Simulation summary

Within r²SCAN, K2HgSnSe4 (I-42m) is found to have an energy of formation of -0.87 eV/atom.
TiSn2O4 (P4_2/mbc) (gap: own, wavelength: 589, thickness: 500) was studied in r2SCAN with independent particles and r2SCANh's gap, at long wavelengths, where its long-wave refractive index by independent particles equals 2.466 and its long-wave birefringence by independent particles equals 0.044.
Within r²SCAN, tetragonal Mn2B (I4/mcm) is found to have a net moment of 0.02 μB/atom.
Within r2SCANh, Ba4SrO5 (R-3m) is found to have a calculated band gap of 3.29 eV.
Within phonons alone in PBEsol, at 300 K, Y5Se4S (R-3m) is found to have a mean free path of electrons at 300 K of 3.8 nm.
Within r2SCAN+rVV10, quasi-harmonic to first order, rhombohedral GeSe is found to have a mean linear thermal expansion at 300 K by r2SCAN of 12.6 10⁻⁶/K, a mean Grüneisen parameter at 300 K by r2SCAN of 0.74, a thermal pressure coefficient at 300 K by r2SCAN of 1.29 MPa/K, a thermal expansion along a at 300 K by r2SCAN of 18.7 10⁻⁶/K, a thermal expansion along b at 300 K by r2SCAN of 18.7 10⁻⁶/K and a thermal expansion along c at 300 K by r2SCAN of 0.6 10⁻⁶/K.
Experiment gives SrCu2O2 (I41/amd) a band gap of 3.3 eV (tetragonal, direct). Within RPBE, SrCu2O2 (I4_1/amd) (compare: mixture) is found to have a band gap in RPBE of 1.73 eV.
Within HSE06, InO (I4/mmm) is found to have a calculated band gap of 1.63 eV.